First-principles data

| compound | symmetry | system | method | remark | result |
|---|---|---|---|---|---|
| Fe adatom on free-standing single-layer hexagonal BN with a four-atom vacancy (one N plus its three nearest neighbours) and 6 O-substituted rim atoms | - | - | RPBE on r2SCAN+rVV10 geometries | the same calculation in r2SCAN+rVV10 missed its lab check | maximum binding energy over all sites, relative to the free atom (positive = bound) -0.03 eV; E_TS − E_free atom for penetration through the sheet 0.91 eV; lowest-energy-site energy with respect to an adatom on the pristine monolayer -0.11 eV; energy at the through-sheet saddle point with respect to an adatom on the defect-free sheet 0.76 eV |
| single Al adatom on free-standing monolayer h-BN with one B monovacancy under 4% biaxial tensile strain | - | - | rev-vdW-DF2 on r2SCAN+rVV10 geometries | the same calculation in r2SCAN+rVV10 missed its lab check | maximum binding energy over all sites, relative to the free atom (positive = bound) 11.60 eV; lowest-energy-site energy with respect to an adatom on the pristine monolayer -11.21 eV |
| copper | Fm-3m, No. 225 | Al_Cu-O_i pair, 4.05 Å pair in a 108-site cell, 1 host atom common to both first shells, O–Cu coordination number 6 | PBEsol on rescaled r2SCAN geometries | not checked against measurements | E_bind (> 0 attractive, < 0 repulsive) 0.020 eV |
| single Ru atom on free-standing ML 1H-MoSe2 with a pair of nearest-neighbour vacant Se columns | - | - | r2SCAN+rVV10 | this method missed its lab check | maximum binding energy over all sites, relative to the free atom (positive = bound) 5.77 eV; E_TS − E_free atom for penetration through the sheet -4.72 eV; adsorption energy at the most stable site relative to bulk Ru, negative if more stable than the bulk 0.90 eV; energy of the penetration transition state referenced to bulk Ru 1.95 eV; lowest-energy-site energy with respect to an adatom on the pristine monolayer -3.30 eV; energy at the through-sheet saddle point with respect to an adatom on the defect-free sheet -2.25 eV |
| single Fe atom on freestanding monolayer 1H-MoS2 with one Mo and its six coordinating S atoms removed | - | - | HSE06+rVV10 on r2SCAN+rVV10 geometries | the same calculation in r2SCAN+rVV10 missed its lab check; the empty opening is metastable | maximum binding energy over all sites, relative to the free atom (positive = bound) 5.26 eV; lowest-energy-site energy with respect to an adatom on the pristine monolayer -4.23 eV |
| Al | Fm-3m | H-N pair (interstitial H and interstitial N), 108-site supercell, 2.30 Å apart, sharing 2 host neighbours, H beside 4 Al, N beside 4 Al | PBEsol on rescaled r2SCAN geometries | not checked against measurements; takes r2SCAN's k-mesh correction, which is too large for this functional | E_bind (> 0 attractive, < 0 repulsive) 0.115 eV |
| atomic fluorine (one atom) on a pristine freestanding monolayer h-BN nanosheet | - | - | r2SCAN+rVV10 | barely checked against measurements | atomic binding energy at the strongest binding site (free-atom reference, exothermic positive) 1.63 eV; energy relative to ½ F2 (at its deepest site) -0.79 eV |
| one K atom on free-standing graphene with a six-atom hole (one ring) | - | - | RPBE on r2SCAN+rVV10 geometries | the same calculation in r2SCAN+rVV10 missed its lab check | maximum binding energy over all sites, relative to the free atom (positive = bound) 2.86 eV; E_TS − E_free atom for penetration through the sheet -2.67 eV; lowest-energy-site energy with respect to an adatom on the pristine monolayer -1.98 eV; energy at the through-sheet saddle point with respect to an adatom on the defect-free sheet -1.79 eV |